compound	symmetry	case	method	computed smallest direct gap [eV]	experimental value
3R-tungsten disulfide	-	-2% biaxial strain in the (10-10) plane	GW (G0W0 from PBE)	2.464	unstrained WS2 (3R, R3m): smallest direct gap 2.06 eV (77 K, A exciton transition energy, exciton binding not added)
PbTiO4	Cmmm, No. 65	-1.2% biaxial strain in the (001) plane	DFT-HSE06	2.540	-